DFT results

ωB97M-V/C-PCM//B3LYP-D4 with no outer waters run on complexation equilibrium [Co(H2O)6]²⁺ + C4H4O4²⁻ ⇌ [Co(C4H4O4)(H2O)5] + H2O in water, ligand, in any protonation state: succinate (remark: the same calculation in ωB97M-V/SMD missed its lab check) finished: log10 of the association constant at 25 °C = 21.4
transition-state theory on optB88-vdW//r²SCAN+rVV10 run on clean TiN(100), reaction [C4H9S]* + MoCl5 → Cl* + [C4H9S]MoCl4* at a full inhibitor layer of butanethiol (bound by BuSH → C4H9S* + ½ H2; 5.6 per nm²), lateral cell area 1.78 nm², under 10 Pa of gas (remark: not checked against measurements; from a constrained structure, not a true saddle; the adsorbed precursor is ionized, so this holds only at about one per cell; the reference layer relaxed to a lower form; the top may be a constrained point on the way into the layer; with estimated vibrations) finished: Arrhenius activation energy of the surface reaction starting from the adsorbed state at 400 °C = 2.20 eV, log10[k(400 °C)/s⁻¹] for the adsorbed precursor state reacting = -5.2, log10 of the forward rate per site in s⁻¹ at 400 °C, ignoring the reverse reaction = -11.8
HSE06 ΔSCF run on amorphous Al2O3 on amorphous SiO2, O atom (bonded to 3 Al at 1.80 to 1.87 Å; 2.7 Å from the defect's centre; 4.6 Å into the amorphous Al2O3 from the interface) at an O vacancy (charge +2; 4.4 Å into the amorphous Al2O3 from the interface) in a stack (remark: atoms' shifts narrowly missed their lab check; one small model of the interface; includes a wider rearrangement of the stack) finished: ΔBE (O 1s, same atom, with defect minus without) = 2.99 eV
TASK run on oxygen vacancy with incorporated hydrogen near the interface between amorphous HfO2 and the amorphous In2O3 beneath it, d_int = 1.0 Å (in a-HfO2, from interface #1) (remark: one site in one model; the passivant doesn't stay bonded at the defect; a nearby site is lower; a lower state of another sort isn't counted; its depth differs with its charge; the same calculation in HSE06 missed its lab check) finished: +3/+1 trap level above the valence band edge of amorphous In2O3 = 1.89 eV
r²SCAN+rVV10 run on a-Si3N4 with 4.3 NH2/nm² and 4.3 NH/nm², reaction [C5H7O2]* + MoO2Cl2 → Cl* + [C5H7O2]MoO2Cl at a full inhibitor layer of acetylacetone (enol) (bound by Hacac + NH2* → C5H7O2* + NH3; 3.4 per nm²), cell footprint 1.16 nm² (remark: one patch of a glass that a learned potential made; the slab has a lower form) finished: transition-state Mo–O distance (reacting atoms) = 2.38 Å, transition-state Cl–Si distance (reacting atoms) = 2.37 Å, transition-state Mo–Cl distance (reacting atoms) = 2.47 Å, transition-state O–Si distance (reacting atoms) = 2.31 Å
ωB97M-V//r²SCAN+rVV10 run on otherwise clean GaAs(001)-β2(2×4), reaction PH2* → PH* + H* (decomposition of an adsorbed fragment; the group's H moves to a surface As atom that is three or more bonds from its site, and its P atom bonds to a surface Ga atom that is two bonds from its site) at a threefold atom at the trench's edge and the dimer atom that it bears (Ga-PH2 and As-H), 2.55 nm² cell (remark: r2SCAN+rVV10 missed its lab check on barriers) finished: forward reaction barrier, E_a,fwd = 1.35 eV, energy barrier of the reverse step = 0.46 eV
HSE06-D3(BJ)//r²SCAN+rVV10 run on otherwise H-covered 4H-SiC(000-1) with bilayer steps, reaction H(g) + SiH3* → SiH2* + H2(g) (abstraction by a radical) at a surface Si atom at a step's edge, a neighbouring Si bears H, 2.62 nm² cell (remark: r2SCAN+rVV10 missed its lab check on barriers; no saddle was found) finished: effective energy barrier including the desorption step (largest climb from any state to any later state) = 0.06 eV
r²SCAN+rVV10 run on SiH4 adsorbed on hydroxylated MgO(111), with 13.1 bridging OH per nm², 1.09 intact molecules per nm² finished: E_def(surface) = 0.01 eV, adsorbate distortion energy = 0.00 eV, interaction energy between the deformed adsorbate and the deformed surface = -0.20 eV, nonlocal dispersion contribution to the adsorption energy = -0.12 eV, ΔZPE of adsorption = 0.03 eV, top harmonic vibrational wavenumber of the adsorbate = 2235 1/cm
ωB97M-V/SMD//B3LYP-D4 run on third transition state in the aqueous cleavage of the Si-O bond of SiH-O at a corner of the cage Si4O6, whose other corners bear H (a cluster model of hydrogen silsesquioxane) by water, 3 further explicit waters, in pure water, associative path; at this point: Si-O breaks and 2 H transfers finished: Wiberg index of the scissile Si–O bond to the leaving group = 0.32, intrinsic atomic orbital partial charge on the central silicon atom = 1.59 e, leaving-oxygen IAO charge = -1.03 e
r2SCAN run on amorphous In-Ga-Zn oxide (In:Ga:Zn = 3:1:1), O atom (bonded to 2 In and 2 Ga; 3.99 Å from the defect) at interstitial H (charge -1; as H on metal; nearest metals In at 2.0 Å, In at 2.0 Å, In at 2.8 Å, In at 2.9 Å and In at 3.0 Å) (remark: such values missed their lab check; a learned potential made the glass; usually not the lowest form at this charge; includes a lasting rearrangement of the glass) finished: ¹⁷O quadrupole coupling constant (C_Q) = 2.50 MHz, quadrupole asymmetry parameter η = 0.89
r²SCAN on r²SCAN+rVV10 geometries run on clean Ge(100)-p(2×2) with buckled dimers, F atom (bonded to Ge of the surface; F-surface Ge 1.76 Å) of reacted XeF2 (split into Xe (with no bond to the surface) and 2 × F (on Ge)), surface concentration Γ = 0.78 nm⁻² (remark: other products may be lower) finished: ground-state QTAIM charge of F = -0.72 e, Bader atomic charge q(F) in the core-hole final state, hole charge counted = 0.00 e, change in adsorbate Bader electron population from the ground state to the core-hole state (overestimates electron transfer) = 0.26
r2SCAN run on Au in Fm-3m, cubic, V_{Au}-mediated Pd_{Au} diffusion, path: the lowest for long-range travel (remark: a rival form or path lies close; the same calculation in PBEsol missed its lab check) finished: lowest eigenvalue of the saddle-point elastic dipole tensor relative to the orientation-averaged ground state (positive for lattice expansion) = 1.2 eV, middle principal value of the elastic dipole difference between the transition state and the orientational average of the ground state, positive for expansion = 1.4 eV, ΔP_max, largest principal elastic dipole of the transition state after subtracting the orientation-averaged ground-state dipole (positive for dilatation of the crystal) = 6.7 eV
r2SCAN run on α-Ga2O3 in R-3c, interstitial As finished: Q_Bader(As), q = +3 = 1.83 e, Q_Bader(As), q = +1 = 0.95 e
RPBE//r²SCAN+rVV10 run on (0001) surface of fluorinated α-Al2O3, 15.3 F atoms/nm², ligand transfer F* + BCl3 → Cl* + BFCl2, which hands Cl to a top Al atom (originally bonded to 3 O and 3 F; already with 1 Cl in place of as many F), simulation cell with a 1.37 nm² cross-section parallel to the surface (remark: not checked against measurements; a surface atom is also pulled from its site; the product has a lower form) finished: E_rxn, isolated reactants to isolated products = 1.13 eV, energy to desorb the gaseous product = -0.82 eV
r²SCAN ΔSCF on r²SCAN+rVV10 geometries run on Ru(0001) (clean surface), C atom (bonded to 3 H and N; one of 3 alike) of intact adsorbed NMe3, surface concentration Γ = 0.99 nm⁻² (remark: its lab check passed, but had no case like this) finished: BE(C 1s) relative to the Fermi edge with single-line experimental calibration = 285.54 eV
r²SCAN + T-matrix and Boltzmann transport run on ZB InAs, P_{As} defect, BTE-RTA at 300 K, neutral defect density of 1e20 cm^-3 (remark: this method missed its lab check; the host's gap nearly or wholly closes in this functional) finished: frequency at which the cumulative κ_L reaches 50% of its total = 1.1 THz, cutoff phonon mean free path for 50% accumulation of κ_lat = 390 nm